Computed values

At the optB88-vdW level, Ag substituting for Ca in CaLa2RuO6 (P21/c) (1 in 4) shows a net spin magnetic moment per cell of 9 μ_B and a largest on-site spin moment of 1.570 μ_B.